Computed values

According to HSE06+D3(BJ), an interstitial H atom close to the interface of amorphous HfO2 with single-layer WS2 (interface 1, 0.4 Å deep in monolayer WS2, binds 1 O when in charge state +1 and 1 Hf when in charge state -1) (remark: one site in one model; one charge is only metastable; its depth differs with its charge; this method missed its lab check) has a transition level above valence band of monolayer WS2 (+1/-1) of 2.30 eV, a transition level below conduction band of monolayer WS2 (+1/-1) of -0.23 eV, a transition level above valence band of amorphous HfO2 (+1/-1) of 3.56 eV and a transition level below conduction band of amorphous HfO2 (+1/-1) of 2.00 eV.